DFT results

bare Cu(111) surface, reaction AlH3(NMe3) → AlH3* + NMe3* (AlH3(NMe3) = trihydrido(trimethylamine)aluminium) at a full inhibitor layer of aniline (bound by aniline → C6H6N* + ½ H2; 5.4 per nm²), 1.48 nm² periodic slab model by optB88-vdW//r²SCAN+rVV10 (remark: not checked against measurements; a surface atom is drawn up, over an unknown barrier; an inhibitor lifts off the surface, over an unknown barrier; from a constrained structure, not a true saddle; includes a rearrangement of the surface; other bonds change too) → transition-state level, with the zero of energy at the separated reactants 1.59 eV, activation barrier from the adsorbed state 2.03 eV, change in transition-state energy due to the inhibitor (inhibited − uninhibited, most favorable site on each) 2.33 eV
clean tungsten-terminated WC(0001), reaction Hf(NMe2)4 → Hf(NMe2)3* + NMe2* (Hf(NMe2)4 = tetrakis(dimethylamido)hafnium) at a full inhibitor layer of aniline (bound by aniline → C6H6N* + ½ H2; 3.4 per nm²), 0.88 nm² periodic slab model by rev-vdW-DF2//r²SCAN+rVV10 (remark: not checked against measurements; from a constrained structure, not a true saddle; the layer has a lower form) → transition-state level, with the zero of energy at the separated reactants 5.80 eV, change in transition-state energy due to the inhibitor (inhibited − uninhibited, most favorable site on each) 8.42 eV
clean TiN(100), reaction Mo(CO)6 → Mo(CO)5* + CO* at a full inhibitor layer of octylphosphonic acid (bound by OctPO3H2 → PC8H18O3* + ½ H2; 5.0 per nm²), less one molecule per cell,, 1.78 nm² periodic slab model by r²SCAN+rVV10 (remark: not checked against measurements; a surface atom is drawn up, over an unknown barrier; from a constrained structure, not a true saddle; its electronic state is in doubt) → transition-state level, with the zero of energy at the separated reactants 6.41 eV, activation barrier from the adsorbed state 7.00 eV, change in transition-state energy due to the inhibitor (inhibited − uninhibited, most favorable site on each) 7.50 eV
bare Rh(111) surface, reaction Ru(EtCp)2 → C14H17Ru* + H* (by C-H scission; Ru(EtCp)2 = bis(ethylcyclopentadienyl)ruthenium) at a full inhibitor layer of butanethiol (bound by BuSH → C4H9S* + ½ H2; 7.0 per nm²), less one molecule per cell,, 0.99 nm² periodic slab model by optB88-vdW//r²SCAN+rVV10 (remark: not checked against measurements; a higher saddle may lie on the way; its electronic state is in doubt; r2SCAN+rVV10's magnetism here may be an artefact; the reference layer relaxed to a lower form) → transition-state level, with the zero of energy at the separated reactants 3.10 eV, activation barrier from the adsorbed state 4.03 eV, change in transition-state energy due to the inhibitor (inhibited − uninhibited, most favorable site on each) 4.47 eV